Relaxed structures from a DFT study of these cases:
- Hf(NO3)4 adsorbed on a full inhibitor layer of acetic acid (bound by AcOH + OH* → C2H3O2* + H2O; 6.7 per nm²) on amorphous HfO2 with 6.7 OH per nm²
- the reaction Hf(NO3)4 → Hf(NO3)3* + NO3* at a full inhibitor layer of acetic acid (bound by AcOH + OH* → C2H3O2* + H2O; 6.7 per nm²) on amorphous HfO2 with 6.7 OH per nm²
- Hf(NO3)4 adsorbed on a full inhibitor layer of acetic acid (bound by AcOH + OH* → C2H3O2* + H2O; 6.7 per nm²), less one molecule per cell, on amorphous HfO2 with 6.7 OH per nm²
- the reaction O-H* + Hf(NO3)4 → O-Hf(NO3)3* + HNO3 at a full inhibitor layer of acetic acid (bound by AcOH + OH* → C2H3O2* + H2O; 6.7 per nm²), less one molecule per cell, on amorphous HfO2 with 6.7 OH per nm²
- the reaction [C2H3O2]* + Hf(NO3)4 → NO3* + [C2H3O2]Hf(NO3)3* at a full inhibitor layer of acetic acid (bound by AcOH + OH* → C2H3O2* + H2O; 6.7 per nm²), less one molecule per cell, on amorphous HfO2 with 6.7 OH per nm²
- the reaction Hf(NO3)4 → Hf(NO3)3* + NO3* at a full inhibitor layer of acetic acid (bound by AcOH + OH* → C2H3O2* + H2O; 6.7 per nm²), less one molecule per cell, on amorphous HfO2 with 6.7 OH per nm²

They can include metastable forms and reference structures, such as a clean host or a free molecule. Learned potentials proposed many of the starting structures, and made any amorphous part.

A slab (C16H30Hf29N4O83), relaxed in r2SCAN+rVV10 with the first 49 atoms held:
162
Lattice="11.0452 0 0 -0.3012 10.8186 0 0 0 32.5" pbc="T T F"
H 3.936 6.808 6
O 4.147 7.473 6.655
H 0.503 1.544 7.021
H 2.618 3.776 7.005
O 1.034 0.885 7.479
O 1.971 3.436 7.627
H 6.892 8.544 7.691
O 1.544 9.102 7.869
O 9.528 8.735 8.066
Hf 3.057 7.979 8.209
H 4.377 10.627 8.22
O 2.018 6.307 8.3
O 4.565 9.685 8.312
O 6.901 8.257 8.61
Hf -0.088 9.996 8.559
O 10.165 4.413 8.75
Hf 2.333 1.742 8.914
O 4.261 1.958 8.916
Hf 1.026 4.792 8.981
H 6.879 6.044 8.958
O 9.872 0.572 9.287
O 6.962 5.309 9.578
O 7.571 2.533 9.751
Hf 8.725 8.243 9.782
O 1.72 0.124 9.932
Hf 5.617 9.168 10.042
O 1.548 3.061 10.13
Hf 8.717 4.309 10.109
O 3.958 7.954 10.117
Hf 5.618 2.347 10.356
O 9.403 6.454 10.389
O 10.53 9.066 10.431
O 5.564 0.263 10.567
Hf 8.797 1.012 10.78
O 7.66 9.826 10.836
O 0.983 5.385 10.872
O 5.046 4.194 10.951
O 6.887 7.56 10.973
O 9.74 2.813 11.216
Hf 6.206 5.764 11.69
O 1.466 8.172 11.661
Hf 0.733 10.249 11.7
Hf -0.152 6.857 11.828
Hf 0.517 3.438 11.92
O 7.726 4.499 11.956
O 4.279 2.079 12.061
O 6.846 1.814 12.203
Hf 3.387 7.977 12.179
O 5.192 9.052 12.168
O 9.956 0.164 12.225
O 0.985 1.476 12.302
O 4.183 6.106 12.345
O 10.285 5.025 12.549
O 2.816 10.162 12.588
Hf 5.175 0.297 12.682
Hf 4.02 4.006 12.69
O 9.402 8.091 12.777
Hf 7.404 8.694 12.76
O 2.129 3.834 13.273
O 6.777 6.831 13.437
O 6.675 10.458 13.515
Hf 7.375 3.12 13.647
O 0.416 9.879 13.692
O 5.613 4.078 13.764
Hf 10.715 1.057 13.925
O 0.425 6.837 13.908
O 10.936 3.107 14.16
O 3.018 8.05 14.234
O 8.764 1.708 14.269
Hf 10.207 5.095 14.512
O 4.299 0.368 14.618
Hf 2.201 10.081 14.672
O 8.225 4.663 14.766
O 7.953 8.747 14.844
Hf 10.152 8.601 14.877
O 1.546 1.169 14.987
Hf 7.924 0.084 15.235
O 6.496 1.796 15.244
Hf 1.781 3.223 15.229
O 9.633 10.563 15.293
O 3.276 5.152 15.411
Hf 7.423 6.667 15.361
O 9.431 6.741 15.387
Hf 1.877 6.795 15.404
O 0.776 4.981 15.694
O 1.081 8.681 15.79
O 5.632 7.791 15.908
O 5.762 9.99 16.165
Hf 4.963 1.264 16.306
O 3.562 2.725 16.262
O 6.245 5.258 16.549
C 5.534 8.809 16.631
H 8.455 3.136 16.909
O 2.932 10.627 16.945
H 0.703 0.31 17.061
O 9.681 8.678 17.071
O 0.753 2.796 17.151
C 6.655 4.208 17.152
Hf 3.955 4.608 17.192
O 7.881 7.381 17.342
O 8.067 0.496 17.363
O 5.744 3.366 17.42
O 2.833 6.712 17.395
C 8.053 3.926 17.548
H 8.668 4.82 17.487
O 0.665 6.824 17.666
C 8.878 8.038 17.787
H 0.376 9.629 17.961
C 2.231 10.603 18.013
C 0.759 10.657 17.971
C 1.048 3.55 18.107
O 2.139 4.214 18.138
C 5.189 8.646 18.066
O 6.016 0.877 18.153
C 1.777 6.813 18.185
H 4.365 7.946 18.166
C 7.247 0.621 18.318
H 6.055 8.156 18.525
H 8.025 3.574 18.578
H 4.977 9.583 18.559
H 0.677 0.345 18.854
O 4.632 5.435 18.933
H 10.548 4.658 18.956
O 2.823 10.499 19.139
O 3.9 2.482 19.193
C 0.086 3.77 19.223
H 10.456 2.924 19.328
C 9.084 8.016 19.272
O 6.795 5.61 19.441
H 9.517 7.046 19.528
H 9.763 8.802 19.591
H 8.816 0.316 19.741
C 7.737 0.44 19.718
C 2.003 6.923 19.65
C 5.624 5.636 19.774
H 8.133 8.07 19.802
H 2.661 7.771 19.856
H 2.537 6.038 19.995
N 4.725 2.351 20.101
H 6.958 10.368 20.136
O 5.728 3.007 20.245
H 0.602 3.972 20.157
H 1.051 7.022 20.165
H 7.422 1.285 20.333
O 1.729 1.676 20.814
O 4.507 1.414 21.011
O 4.508 9.401 20.981
O 0.683 9.942 21.009
C 5.186 5.939 21.181
H 4.678 6.905 21.194
Hf 2.765 10.737 21.188
H 4.473 5.188 21.524
H 6.044 5.973 21.847
N 0.856 8.971 21.846
N 1.498 1.856 22.066
O -0.009 8.225 22.175
N 4.946 9.602 22.191
O 2.069 8.903 22.266
O 0.786 2.707 22.496
O 5.957 9.12 22.598
O 2.133 1.012 22.818
O 4.184 10.371 22.87

A slab (C14H28Hf29N4O82), relaxed in r2SCAN+rVV10 with the first 49 atoms held:
157
Lattice="11.0452 0 0 -0.3012 10.8186 0 0 0 32.5" pbc="T T F"
H 3.936 6.808 6
O 4.147 7.473 6.655
H 0.503 1.544 7.021
H 2.618 3.776 7.005
O 1.034 0.885 7.479
O 1.971 3.436 7.627
H 6.892 8.544 7.691
O 1.544 9.102 7.869
O 9.528 8.735 8.066
Hf 3.057 7.979 8.209
H 4.377 10.627 8.22
O 2.018 6.307 8.3
O 4.565 9.685 8.312
O 6.901 8.257 8.61
Hf -0.088 9.996 8.559
O 10.165 4.413 8.75
Hf 2.333 1.742 8.914
O 4.261 1.958 8.916
Hf 1.026 4.792 8.981
H 6.879 6.044 8.958
O 9.872 0.572 9.287
O 6.962 5.309 9.578
O 7.571 2.533 9.751
Hf 8.725 8.243 9.782
O 1.72 0.124 9.932
Hf 5.617 9.168 10.042
O 1.548 3.061 10.13
Hf 8.717 4.309 10.109
O 3.958 7.954 10.117
Hf 5.618 2.347 10.356
O 9.403 6.454 10.389
O 10.53 9.066 10.431
O 5.564 0.263 10.567
Hf 8.797 1.012 10.78
O 7.66 9.826 10.836
O 0.983 5.385 10.872
O 5.046 4.194 10.951
O 6.887 7.56 10.973
O 9.74 2.813 11.216
Hf 6.206 5.764 11.69
O 1.466 8.172 11.661
Hf 0.733 10.249 11.7
Hf -0.152 6.857 11.828
Hf 0.517 3.438 11.92
O 7.726 4.499 11.956
O 4.279 2.079 12.061
O 6.846 1.814 12.203
Hf 3.387 7.977 12.179
O 5.192 9.052 12.168
O 9.965 0.155 12.207
O 0.992 1.481 12.323
O 4.18 6.108 12.335
O 10.295 5.025 12.573
O 2.812 10.166 12.557
Hf 5.185 0.302 12.671
Hf 4.027 4.001 12.702
O 9.4 8.084 12.786
Hf 7.402 8.681 12.769
O 2.131 3.853 13.293
O 6.776 6.819 13.456
O 6.683 10.451 13.505
Hf 7.379 3.126 13.658
O 0.411 9.867 13.691
O 5.635 4.11 13.751
Hf 10.681 1.025 13.913
O 0.44 6.828 13.912
O 10.905 3.085 14.156
O 3.017 8.114 14.227
O 8.754 1.695 14.251
O 4.285 0.462 14.543
Hf 10.25 5.097 14.538
Hf 2.224 10.06 14.644
O 8.255 4.653 14.795
Hf 10.154 8.602 14.894
O 7.931 8.714 14.863
O 1.49 1.114 15.036
Hf 7.893 0.093 15.239
Hf 1.719 3.108 15.189
O 6.51 1.818 15.292
O 3.502 5.546 15.342
O 9.599 10.547 15.276
Hf 7.44 6.666 15.379
O 9.447 6.733 15.407
Hf 1.891 6.833 15.398
O 0.886 4.949 15.676
O 1.055 8.667 15.802
O 3.639 2.96 15.941
O 5.637 7.758 16.021
O 5.729 9.983 16.104
Hf 4.874 1.325 16.287
O 6.257 5.213 16.618
C 5.482 8.845 16.632
O 3.027 10.479 16.696
H 8.367 3.093 16.892
Hf 3.964 4.783 17.036
O 9.672 8.695 17.073
O 0.892 2.729 17.19
C 6.58 4.135 17.232
O 8.105 0.415 17.357
O 7.897 7.359 17.402
O 5.608 3.378 17.53
O 2.709 6.641 17.477
C 7.966 3.796 17.626
H 0.692 0.106 17.724
C 2.78 0.256 17.725
H 8.593 4.685 17.67
O 0.533 6.723 17.749
C 8.88 8.072 17.81
O 6.056 0.911 18.074
O 3.355 1.279 18.132
H 4.168 8.122 18.129
C 5.037 8.774 18.054
C 1.361 3.289 18.207
O 2.382 4.059 18.151
H 1.181 9.454 18.212
C 7.26 0.608 18.285
C 1.634 6.709 18.272
C 1.23 10.536 18.314
H 4.824 9.736 18.507
H 7.938 3.296 18.594
H 5.869 8.31 18.592
H 4.979 6.43 18.838
O 4.764 5.5 18.993
H 1.432 0.049 19.345
C 9.085 8.15 19.295
H 10.97 2.361 19.48
C 0.725 3.094 19.537
H 9.79 8.939 19.544
H 9.487 7.189 19.622
C 7.711 0.468 19.703
C 1.869 6.776 19.741
H 8.752 0.164 19.753
H 8.137 8.299 19.813
H 0.316 4.049 19.876
O 7.325 5.607 20.046
H 2.624 7.526 19.983
H 2.262 5.815 20.075
H 7.558 1.415 20.223
H 6.772 10.566 20.219
H 1.487 2.796 20.259
H 0.94 6.987 20.266
O 5.915 3.087 20.447
N 4.723 2.607 20.594
O 4.486 1.445 20.665
O 3.842 3.535 20.701
O 5.166 7.386 20.689
O 9.268 4.967 20.823
N 8.075 5.028 20.937
Hf 5.394 5.168 21.017
N 5.793 7.742 21.76
O 7.419 4.54 21.902
O 5.997 8.883 22.05
O 3.606 5.754 22.179
O 6.178 6.741 22.453
O 4.941 4.283 23.001
N 3.845 4.939 23.16
O 3.127 4.821 24.098

A slab (C14H28Hf29N4O82), relaxed in r2SCAN+rVV10 with the first 49 atoms held:
157
Lattice="11.0452 0 0 -0.3012 10.8186 0 0 0 32.5" pbc="T T F"
H 3.936 6.808 6
O 4.147 7.473 6.655
H 0.503 1.544 7.021
H 2.618 3.776 7.005
O 1.034 0.885 7.479
O 1.971 3.436 7.627
H 6.892 8.544 7.691
O 1.544 9.102 7.869
O 9.528 8.735 8.066
Hf 3.057 7.979 8.209
H 4.377 10.627 8.22
O 2.018 6.307 8.3
O 4.565 9.685 8.312
O 6.901 8.257 8.61
Hf -0.088 9.996 8.559
O 10.165 4.413 8.75
Hf 2.333 1.742 8.914
O 4.261 1.958 8.916
Hf 1.026 4.792 8.981
H 6.879 6.044 8.958
O 9.872 0.572 9.287
O 6.962 5.309 9.578
O 7.571 2.533 9.751
Hf 8.725 8.243 9.782
O 1.72 0.124 9.932
Hf 5.617 9.168 10.042
O 1.548 3.061 10.13
Hf 8.717 4.309 10.109
O 3.958 7.954 10.117
Hf 5.618 2.347 10.356
O 9.403 6.454 10.389
O 10.53 9.066 10.431
O 5.564 0.263 10.567
Hf 8.797 1.012 10.78
O 7.66 9.826 10.836
O 0.983 5.385 10.872
O 5.046 4.194 10.951
O 6.887 7.56 10.973
O 9.74 2.813 11.216
Hf 6.206 5.764 11.69
O 1.466 8.172 11.661
Hf 0.733 10.249 11.7
Hf -0.152 6.857 11.828
Hf 0.517 3.438 11.92
O 7.726 4.499 11.956
O 4.279 2.079 12.061
O 6.846 1.814 12.203
Hf 3.387 7.977 12.179
O 5.192 9.052 12.168
O 9.963 0.154 12.209
O 0.99 1.481 12.331
O 4.174 6.108 12.343
O 10.294 5.023 12.57
O 2.81 10.177 12.56
Hf 5.176 0.3 12.676
Hf 4.026 3.994 12.694
O 9.398 8.084 12.786
Hf 7.399 8.679 12.774
O 2.138 3.859 13.306
O 6.773 6.817 13.454
O 6.668 10.447 13.521
Hf 7.375 3.126 13.658
O 0.411 9.862 13.696
O 5.626 4.1 13.755
Hf 10.668 1.021 13.918
O 0.445 6.828 13.895
O 10.898 3.081 14.154
O 3.036 8.145 14.221
O 8.74 1.687 14.264
Hf 10.262 5.098 14.534
O 4.274 0.481 14.555
Hf 2.219 10.065 14.652
O 8.258 4.656 14.772
Hf 10.152 8.592 14.896
O 7.933 8.712 14.866
O 1.469 1.103 15.051
Hf 1.717 3.091 15.195
Hf 7.881 0.08 15.252
O 6.501 1.818 15.314
O 9.593 10.54 15.284
Hf 7.434 6.65 15.38
O 9.446 6.726 15.4
Hf 1.931 6.828 15.359
O 3.577 5.646 15.452
O 0.923 4.954 15.643
O 1.048 8.63 15.815
O 3.605 2.976 16.003
O 5.661 7.773 16.001
O 5.718 9.992 16.153
Hf 4.864 1.348 16.309
O 6.251 5.211 16.618
C 5.477 8.832 16.643
H 8.309 3.069 16.7
O 2.994 10.518 16.704
O 9.68 8.669 17.087
O 0.865 2.792 17.177
C 6.563 4.126 17.211
Hf 3.9 4.826 17.157
O 8.105 0.414 17.373
O 7.901 7.33 17.401
C 7.963 3.725 17.5
O 2.391 6.634 17.469
O 5.579 3.408 17.579
H 8.608 4.602 17.556
H 0.671 0.319 17.672
C 2.758 0.289 17.738
C 8.87 8.056 17.815
O 0.244 6.39 18.034
C 4.983 8.707 18.05
O 6.064 0.935 18.108
H 4.097 8.073 18.062
H 1.016 9.576 18.089
O 3.389 1.257 18.2
C 1.214 3.398 18.22
C 7.277 0.659 18.3
O 2.313 4.037 18.319
C 1.362 6.763 18.322
C 1.151 10.641 18.26
H 7.994 3.183 18.44
H 4.795 9.665 18.527
H 5.765 8.156 18.582
O 4.592 5.569 18.951
H 10.596 4.2 19.188
H 1.344 0.103 19.307
C 9.011 8.179 19.304
H 10.777 2.462 19.438
C 0.275 3.404 19.379
C 1.688 7.386 19.641
H 2.51 8.095 19.574
H 9.767 8.917 19.558
H 8.841 0.451 19.75
C 7.77 0.626 19.715
H 9.304 7.203 19.697
H 8.055 8.436 19.757
O 7.117 4.926 19.966
H 0.8 7.858 20.056
H 7.514 1.564 20.212
H 0.764 3.64 20.321
H 1.992 6.588 20.319
H 6.942 10.661 20.263
O 5.088 3.091 20.586
Hf 5.112 5.4 20.741
O 4.743 0.974 20.839
N 4.362 2.09 20.761
H 2.898 3.281 20.8
O 3.035 2.29 20.876
O 6.283 7.256 21.001
N 7.652 4.578 21.093
O 8.788 4.21 21.179
O 2.98 4.855 21.244
O 4.188 7.309 21.421
N 5.283 7.979 21.377
O 5.367 9.138 21.637
O 6.845 4.66 22.074
N 3.133 4.808 22.562
O 4.333 4.969 22.912
O 2.21 4.619 23.289

A slab (C14H27Hf29N3O79), relaxed in r2SCAN+rVV10 with the first 49 atoms held:
152
Lattice="11.0452 0 0 -0.3012 10.8186 0 0 0 32.5" pbc="T T F"
H 3.936 6.808 6
O 4.147 7.473 6.655
H 0.503 1.544 7.021
H 2.618 3.776 7.005
O 1.034 0.885 7.479
O 1.971 3.436 7.627
H 6.892 8.544 7.691
O 1.544 9.102 7.869
O 9.528 8.735 8.066
Hf 3.057 7.979 8.209
H 4.377 10.627 8.22
O 2.018 6.307 8.3
O 4.565 9.685 8.312
O 6.901 8.257 8.61
Hf -0.088 9.996 8.559
O 10.165 4.413 8.75
Hf 2.333 1.742 8.914
O 4.261 1.958 8.916
Hf 1.026 4.792 8.981
H 6.879 6.044 8.958
O 9.872 0.572 9.287
O 6.962 5.309 9.578
O 7.571 2.533 9.751
Hf 8.725 8.243 9.782
O 1.72 0.124 9.932
Hf 5.617 9.168 10.042
O 1.548 3.061 10.13
Hf 8.717 4.309 10.109
O 3.958 7.954 10.117
Hf 5.618 2.347 10.356
O 9.403 6.454 10.389
O 10.53 9.066 10.431
O 5.564 0.263 10.567
Hf 8.797 1.012 10.78
O 7.66 9.826 10.836
O 0.983 5.385 10.872
O 5.046 4.194 10.951
O 6.887 7.56 10.973
O 9.74 2.813 11.216
Hf 6.206 5.764 11.69
O 1.466 8.172 11.661
Hf 0.733 10.249 11.7
Hf -0.152 6.857 11.828
Hf 0.517 3.438 11.92
O 7.726 4.499 11.956
O 4.279 2.079 12.061
O 6.846 1.814 12.203
Hf 3.387 7.977 12.179
O 5.192 9.052 12.168
O 9.962 0.153 12.208
O 0.988 1.48 12.326
O 4.176 6.109 12.338
O 10.293 5.023 12.569
O 2.811 10.176 12.56
Hf 5.176 0.3 12.676
Hf 4.027 3.999 12.699
O 9.397 8.085 12.786
Hf 7.399 8.681 12.774
O 2.133 3.857 13.298
O 6.775 6.817 13.454
O 6.671 10.448 13.522
Hf 7.377 3.124 13.659
O 0.412 9.863 13.695
O 5.631 4.102 13.752
Hf 10.669 1.021 13.915
O 0.444 6.825 13.895
O 10.9 3.081 14.153
O 3.03 8.138 14.219
O 8.742 1.688 14.263
Hf 10.26 5.095 14.534
O 4.282 0.463 14.558
Hf 2.22 10.064 14.656
O 8.262 4.651 14.78
Hf 10.153 8.595 14.894
O 7.93 8.708 14.868
O 1.478 1.106 15.04
Hf 1.718 3.093 15.188
Hf 7.88 0.084 15.257
O 6.501 1.812 15.313
O 9.59 10.541 15.278
O 3.548 5.61 15.377
Hf 7.439 6.656 15.376
O 9.45 6.727 15.397
Hf 1.918 6.83 15.358
O 0.909 4.952 15.661
O 1.05 8.637 15.812
O 3.621 2.97 15.97
O 5.664 7.75 16.027
O 5.732 9.97 16.159
Hf 4.859 1.337 16.309
O 6.241 5.192 16.574
C 5.492 8.817 16.665
O 3.001 10.517 16.713
H 8.363 3.107 16.809
Hf 3.924 4.817 17.085
O 9.659 8.694 17.063
O 0.869 2.758 17.166
C 6.571 4.131 17.202
O 8.106 0.446 17.381
O 7.924 7.307 17.422
O 2.497 6.622 17.454
O 5.606 3.389 17.562
C 7.973 3.799 17.559
H 8.596 4.694 17.577
H 0.68 0.109 17.685
C 2.767 0.28 17.759
C 8.864 8.086 17.811
O 0.341 6.569 17.982
O 6.045 0.918 18.094
H 4.115 8.082 18.093
C 5.009 8.703 18.075
O 3.368 1.274 18.197
C 1.239 3.385 18.189
O 2.33 4.045 18.237
C 7.261 0.671 18.299
C 1.493 6.709 18.338
H 1.166 9.489 18.265
C 1.199 10.576 18.322
H 7.989 3.301 18.526
H 4.831 9.664 18.546
H 5.778 8.143 18.615
O 4.666 5.513 18.899
H 1.361 0.128 19.336
H 10.69 2.576 19.348
H 10.827 4.344 19.335
C 9.015 8.282 19.29
C 0.346 3.407 19.382
H 9.606 9.171 19.494
C 7.72 0.641 19.725
H 9.543 7.412 19.684
H 8.804 0.607 19.791
C 1.878 6.98 19.758
H 2.823 7.511 19.838
H 8.047 8.328 19.784
H 7.004 10.57 20.204
H 7.317 1.502 20.258
H 0.908 3.41 20.312
H 1.984 6.02 20.268
H 1.083 7.533 20.255
O 7.064 4.107 20.572
Hf 5.072 5.001 20.642
O 4.731 2.841 20.683
N 7.712 5.22 20.75
O 8.901 5.27 20.807
O 6.936 6.232 20.854
N 3.499 2.922 21.062
O 2.795 1.982 21.235
O 3.117 4.145 21.235
O 4.298 6.661 21.773
O 5.273 5.135 22.955
N 4.66 6.252 22.968
O 4.424 6.886 23.946

A slab (C14H28Hf28O70), relaxed in r2SCAN+rVV10 with the first 49 atoms held:
140
Lattice="11.0452 0 0 -0.3012 10.8186 0 0 0 30" pbc="T T F"
H 3.936 6.808 6
O 4.147 7.473 6.655
H 0.503 1.544 7.021
H 2.618 3.776 7.005
O 1.034 0.885 7.479
O 1.971 3.436 7.627
H 6.892 8.544 7.691
O 1.544 9.102 7.87
O 9.528 8.735 8.066
Hf 3.057 7.979 8.209
H 4.377 10.627 8.22
O 2.018 6.307 8.3
O 4.565 9.685 8.312
O 6.901 8.257 8.61
Hf -0.088 9.996 8.559
O 10.165 4.413 8.75
Hf 2.333 1.742 8.914
O 4.261 1.958 8.916
Hf 1.026 4.792 8.981
H 6.879 6.044 8.958
O 9.872 0.572 9.287
O 6.962 5.309 9.578
O 7.571 2.533 9.751
Hf 8.725 8.243 9.782
O 1.72 0.124 9.932
Hf 5.617 9.168 10.042
O 1.548 3.061 10.13
Hf 8.717 4.309 10.109
O 3.958 7.954 10.117
Hf 5.618 2.347 10.356
O 9.403 6.454 10.389
O 10.53 9.066 10.431
O 5.564 0.263 10.567
Hf 8.797 1.012 10.78
O 7.66 9.826 10.836
O 0.983 5.385 10.872
O 5.046 4.194 10.951
O 6.887 7.56 10.973
O 9.74 2.813 11.216
Hf 6.206 5.764 11.69
O 1.466 8.172 11.661
Hf 0.733 10.249 11.7
Hf -0.152 6.857 11.828
Hf 0.517 3.438 11.92
O 7.726 4.499 11.956
O 4.279 2.079 12.061
O 6.846 1.814 12.203
Hf 3.387 7.977 12.179
O 5.192 9.052 12.168
O 9.975 0.177 12.215
O 1 1.496 12.328
O 4.173 6.111 12.334
O 2.8 10.161 12.546
O 10.298 5.014 12.573
Hf 5.199 0.302 12.662
Hf 4.012 4 12.678
O 9.395 8.093 12.784
Hf 7.391 8.682 12.78
O 2.133 3.883 13.324
O 6.76 6.823 13.467
O 6.682 10.456 13.508
Hf 7.348 3.116 13.693
O 5.604 4.131 13.741
O 0.402 9.894 13.685
Hf 10.721 1.05 13.934
O 0.429 6.82 13.898
O 8.775 1.706 14.224
O 10.957 3.097 14.222
O 3.005 8.105 14.229
O 4.302 0.371 14.533
Hf 10.23 5.081 14.542
Hf 2.208 10.05 14.631
O 8.256 4.631 14.791
Hf 10.118 8.604 14.86
O 7.929 8.744 14.87
O 1.559 1.17 15.039
Hf 7.929 0.118 15.221
O 6.48 1.817 15.251
Hf 1.772 3.188 15.258
O 9.629 10.56 15.297
O 3.379 5.511 15.441
Hf 7.41 6.602 15.389
O 9.422 6.73 15.382
Hf 1.849 6.845 15.388
O 0.812 4.998 15.756
O 0.988 8.674 15.762
O 3.779 2.886 16
O 5.662 7.861 16.06
O 5.806 10.067 16.213
Hf 4.894 1.202 16.262
O 6.245 5.202 16.512
C 5.674 8.894 16.744
O 3.032 10.361 16.684
Hf 4.307 4.698 16.936
O 9.696 8.613 17.12
H 6.848 4.73 17.168
O 8.202 0.629 17.292
O 1.075 2.748 17.262
O 7.917 7.267 17.407
H 0.723 0.137 17.64
O 1.942 7.035 17.571
C 2.81 0.135 17.728
C 8.922 7.932 17.823
O 6.183 1.235 18.031
O 2.533 4.183 18.128
H 1.085 9.417 18.116
C 7.405 0.976 18.206
O 3.461 1.085 18.196
C 1.564 3.383 18.236
O 3.964 6.358 18.21
C 5.573 8.868 18.24
C 1.203 10.491 18.253
C 2.821 6.859 18.447
O 5.235 3.793 18.614
O 7.441 4.103 18.561
H 5.539 7.853 18.612
H 4.699 9.439 18.559
H 6.446 9.386 18.641
C 6.384 3.924 19.181
C 9.179 7.861 19.307
H 1.079 10.812 19.286
H 9.544 6.856 19.534
C 7.972 1.062 19.593
H 0.202 2.418 19.577
C 0.955 3.202 19.592
H 9.919 8.597 19.612
H 8.694 0.26 19.744
H 8.502 2.014 19.672
H 0.49 4.144 19.891
C 2.529 7.255 19.861
H 8.248 7.99 19.862
H 1.54 7.696 19.953
H 3.292 7.954 20.208
H 7.186 1.031 20.343
H 1.742 2.973 20.311
H 2.606 6.362 20.485
C 6.357 3.881 20.686
H 5.768 3.028 21.023
H 5.846 4.78 21.039
H 7.361 3.85 21.102

A slab (C14H28Hf29N4O82), relaxed in r2SCAN+rVV10 with the first 49 atoms held:
157
Lattice="11.0452 0 0 -0.3012 10.8186 0 0 0 32.5" pbc="T T F"
H 3.936 6.808 6
O 4.147 7.473 6.655
H 0.503 1.544 7.021
H 2.618 3.776 7.005
O 1.034 0.885 7.479
O 1.971 3.436 7.627
H 6.892 8.544 7.691
O 1.544 9.102 7.869
O 9.528 8.735 8.066
Hf 3.057 7.979 8.209
H 4.377 10.627 8.22
O 2.018 6.307 8.3
O 4.565 9.685 8.312
O 6.901 8.257 8.61
Hf -0.088 9.996 8.559
O 10.165 4.413 8.75
Hf 2.333 1.742 8.914
O 4.261 1.958 8.916
Hf 1.026 4.792 8.981
H 6.879 6.044 8.958
O 9.872 0.572 9.287
O 6.962 5.309 9.578
O 7.571 2.533 9.751
Hf 8.725 8.243 9.782
O 1.72 0.124 9.932
Hf 5.617 9.168 10.042
O 1.548 3.061 10.13
Hf 8.717 4.309 10.109
O 3.958 7.954 10.117
Hf 5.618 2.347 10.356
O 9.403 6.454 10.389
O 10.53 9.066 10.431
O 5.564 0.263 10.567
Hf 8.797 1.012 10.78
O 7.66 9.826 10.836
O 0.983 5.385 10.872
O 5.046 4.194 10.951
O 6.887 7.56 10.973
O 9.74 2.813 11.216
Hf 6.206 5.764 11.69
O 1.466 8.172 11.661
Hf 0.733 10.249 11.7
Hf -0.152 6.857 11.828
Hf 0.517 3.438 11.92
O 7.726 4.499 11.956
O 4.279 2.079 12.061
O 6.846 1.814 12.203
Hf 3.387 7.977 12.179
O 5.192 9.052 12.168
O 9.974 0.16 12.199
O 1 1.479 12.312
O 4.189 6.113 12.333
O 2.824 10.169 12.546
O 10.298 5.034 12.603
Hf 5.177 0.305 12.67
Hf 4.038 4.003 12.704
O 9.396 8.104 12.782
Hf 7.392 8.704 12.767
O 2.155 3.856 13.285
O 6.765 6.826 13.458
O 6.675 10.461 13.518
Hf 7.386 3.127 13.642
O 0.411 9.883 13.676
O 5.649 4.132 13.753
Hf 10.7 1.041 13.912
O 0.439 6.831 13.925
O 10.951 3.086 14.13
O 8.752 1.688 14.191
O 3.015 8.12 14.227
O 4.294 0.491 14.542
Hf 10.251 5.069 14.58
Hf 2.227 10.06 14.624
O 8.222 4.648 14.792
Hf 10.151 8.597 14.84
O 7.914 8.716 14.873
O 1.517 1.132 15.032
Hf 7.9 0.132 15.245
Hf 1.799 3.123 15.206
Hf 7.419 6.673 15.341
O 9.595 10.544 15.259
O 6.526 1.863 15.355
O 3.53 5.588 15.367
O 9.415 6.742 15.357
Hf 1.881 6.829 15.424
O 0.927 4.933 15.649
O 1.027 8.694 15.756
O 3.755 3.031 15.945
O 5.73 10.001 16.086
O 5.733 7.774 16.181
Hf 4.859 1.334 16.301
H 6.692 4.358 16.326
O 9.604 2.768 16.628
O 3.013 10.409 16.645
O 6.393 5.203 16.707
C 5.527 8.904 16.707
O 9.597 8.668 17.049
Hf 4.133 4.946 17.076
O 1.181 2.71 17.247
N 8.96 3.553 17.266
O 8.134 0.313 17.385
O 9.303 4.783 17.398
O 0.678 6.802 17.481
O 2.856 6.76 17.559
O 8.005 7.191 17.636
C 2.761 0.127 17.694
H 0.683 0.246 17.78
O 7.87 3.271 17.848
C 8.851 8.181 17.893
H 0.972 9.423 17.902
O 6.126 1.011 18.039
O 2.472 4.266 18.141
C 5.054 8.939 18.115
O 3.372 1.094 18.179
C 1.618 3.328 18.243
O 4.995 3.303 18.203
C 1.689 6.873 18.178
H 4.192 8.29 18.213
C 1.169 10.442 18.222
C 7.335 0.732 18.271
H 4.838 9.936 18.471
O 5.262 6.038 18.719
H 5.831 8.489 18.734
Hf 7.576 5.365 18.8
H 9.256 9.788 19.166
C 8.859 8.784 19.258
H 1.135 10.557 19.305
C 5.397 3.251 19.415
H 0.054 2.809 19.593
C 1.136 2.941 19.599
O 9.593 6.084 19.639
C 1.645 7.149 19.635
C 7.819 0.885 19.681
H 8.904 0.879 19.724
H 7.871 8.786 19.711
H 1.579 1.971 19.828
O 6.383 3.924 19.811
N 4.587 6.21 19.917
H 0.639 7.431 19.925
H 2.364 7.926 19.895
H 9.51 8.208 19.912
H 4.844 1.339 20.13
H 7.448 1.813 20.107
O 8.883 4.143 20.136
H 1.931 6.253 20.188
H 7.433 0.062 20.288
O 3.982 5.237 20.324
C 4.721 2.381 20.417
H 3.655 2.594 20.408
H 1.433 3.66 20.354
N 9.769 5.047 20.361
O 7.147 6.516 20.421
O 4.636 7.291 20.436
O 10.653 4.928 21.155
H 5.137 2.566 21.403
N 7.599 6.927 21.628
O 7.284 8.052 21.942
O 8.253 6.137 22.272
